DFT results

* alpha-bismuth oxide [P21/c, #14]: BSE on r2SCAN linear dichroism of the O K edge 2.37 Mb, depth of the O K edge's first peak under the conduction band by the Bethe-Salpeter equation 0.0 eV
* KGdCuO3 [C2/m, #12]: r2SCAN+U (remark: with a line 84% as strong at 611 cm⁻¹) strongest infrared line 397 cm⁻¹
* K2LiGaF6 [Fm-3m, #225]: HSE calculated least direct gap 9.03 eV
* erbium orthovanadate [I41/amd, #141]: r²SCAN lattice thermal conductivity along a at 300 K by the Boltzmann equation in r2SCAN 7.27 W/(m K), lattice thermal conductivity along b at 300 K by the Boltzmann equation in r2SCAN 7.27 W/(m K), lattice thermal conductivity along c at 300 K by the Boltzmann equation in r2SCAN 8.98 W/(m K), free path beyond which half of the heat is carried at 300 K by the Boltzmann equation in r2SCAN 33.1 nm, mean lattice thermal conductivity with one isotope of each element at 300 K by the Boltzmann equation in r2SCAN 7.86 W/(m K), share of the heat-carrying phonons' scattering that is by four-phonon collisions at 300 K by the Boltzmann equation in r2SCAN 6.0 %